DFT results

Y$_2$W$_2$O$_7$ (R3m, No. 160) by r²SCAN → calculated band-gap energy 0.00 eV
La$_3$ZnGa$_2$(10$\bar{1}$0) slab (P$\bar{3}$m1, No. 164) by r²SCAN → surface energy per unit area 0.92 J m⁻²